Computed values

Ti2PtCu in P4/mmm, neutral C in an interstitial position, 32-atom supercell, referenced to the pure elements
functional: DFT-LDA
remark: doubtful: it includes the strain energy of another functional's geometry
defect formation energy: -0.83 eV

Sr2Rh5Zn5 in Pmmm, neutral Ar interstitial, 24-atom cell, from the pure elements
functional: MACE-MPA-0 (machine-learned potential)
defect formation energy: 0.12 eV